compound & symmetry & case & method & remark & result \\
\hline
hexagonal molybdenum monocarbide & #187 & interstitial Mn (Mn(i)) & r2SCAN & not checked against measurements & heat of solution of Mn from bulk manganese 6.10 eV \\
IrSi & Pnma & interstitial Ti & r2SCAN & not checked against measurements; it pushes an atom of Ir off its site & heat of solution of Ti from bulk titanium 0.99 eV \\
Ir atom inserted into amorphous SiOCN containing 11% H & - & charge +3, Fermi level at the gap centre, ⟨lowest-energy site⟩ averaged over the simulation cells & r²SCAN+rVV10 on r²SCAN geometries & not checked against measurements; the glass is a bond-switching model; charge or spin leaves the guest in some cells & incorporation energy with respect to bulk Ir 9.31 eV; solution energy referenced to the isolated Ir atom 1.74 eV \\
cubic platinum dialuminide & #225 & interstitial S (S(i)), ground-state site, S displaces host Pt from its site, 8-fold Al coordination, ejected Pt off the lattice, S from gaseous S2 & RPBE on rescaled r²SCAN geometries & not checked against measurements; the lowest interstitial has a host atom off its site, which may take a high barrier to reach; in the undisturbed crystal it would dissolve less, bind to vacancies much more strongly and perhaps move faster & solution energy E_sol excluding zero-point energy -0.35 eV; E_sol incl. r2SCAN ZPE -0.34 eV \\
single interstitial Ru atom in a-Ge2As3Se5 & - & charge +4, Fermi level at the gap centre, ⟨lowest-energy site⟩ averaged over the simulation cells & PBEsol on r²SCAN geometries & not checked against measurements; a learned potential made the glass; charge or spin leaves the guest in some cells; the guest binds to a flaw of the glass in some cells & incorporation energy with respect to bulk Ru 2.91 eV; solution energy referenced to the isolated Ru atom -4.85 eV \\
an extra W atom in amorphous GeS2 & - & charge +2, Fermi level at mid-gap, mean over cells' lowest sites & PBEsol on r²SCAN geometries & not checked against measurements; a learned potential made the glass; the guest binds to a flaw of the glass in some cells & incorporation energy with respect to bulk W 0.27 eV; solution energy referenced to the isolated W atom -8.88 eV \\
cubic OsAl & #221 & W replacing Os (W(Os)), element-rich limits at μ_i = μ_i(pure element) or where a vacancy formation energy reaches zero, other compounds neglected & RPBE on r²SCAN geometries & not checked against measurements; may not be converged with the cell's size & defect formation energy of dissolved W, Os-rich chemical potentials, bulk W reference 1.06 eV; defect formation energy of dissolved W, Al-rich chemical potentials, bulk W reference 0.34 eV \\
single interstitial Rh atom in a-GeSe & - & charge +2, Fermi level at the gap centre, ⟨lowest-energy site⟩ averaged over the simulation cells & r²SCAN+rVV10 on r²SCAN geometries & not checked against measurements; a learned potential made the glass & incorporation energy with respect to bulk Rh -0.47 eV; solution energy referenced to the isolated Rh atom -6.26 eV \\
cubic cobalt monosilicide & #198 & bound Cl–vacancy pair, with the vacancy on the Si site,, Cl with 7 Co and 3 Si neighbors, incl. vacancy formation, μ_Cl from HCl with H2 released, μ_Si from pure Si & PBEsol on rescaled r²SCAN geometries & not checked against measurements & solution energy E_sol excluding zero-point energy 5.28 eV; E_sol incl. r2SCAN ZPE 5.28 eV \\
WN & Pm-3m & S trapped at a vacancy of N, S next to 4 W and 8 N, including the vacancy's formation, S taken from H2S with release of H2, removed N referred to the pure element & PBEsol on rescaled r²SCAN geometries & not checked against measurements & solution energy E_sol excluding zero-point energy 2.73 eV; E_sol incl. r2SCAN ZPE 2.67 eV \\
single interstitial Al atom in a-GeSe2 & - & charge +3, Fermi level at the gap centre, ⟨lowest-energy site⟩ averaged over the simulation cells & PBEsol on r²SCAN geometries & not checked against measurements; a learned potential made the glass; the guest binds to a flaw of the glass in some cells & incorporation energy with respect to bulk Al 0.27 eV; solution energy referenced to the isolated Al atom -3.53 eV \\
trigonal diniobium nitride & #162 & Bi replacing N (Bi(N)), lowest-energy inequivalent site, rich limits bounded by the elemental phases or spontaneous vacancy formation, competing compounds not considered & PBEsol on r²SCAN geometries & not checked against measurements & defect formation energy of dissolved Bi, Nb-rich chemical potentials, bulk Bi reference 7.61 eV; defect formation energy of dissolved Bi, N-rich chemical potentials, bulk Bi reference 10.83 eV \\